{"compound": "wurtzite GaN", "space_group": "P63mc", "system": "Cd on Ga's site next to Sn on Ga's site, charge +1, spin 1/2, about Cs symmetry", "method": "DFT-HSE06", "integrated spin density summed over all Cd sites [electrons]": 0.04, "integrated spin density summed over all Ga sites [electrons]": -0.03, "integrated spin density summed over all N sites [electrons]": 0.98, "integrated spin density summed over all Sn sites [electrons]": 0.00}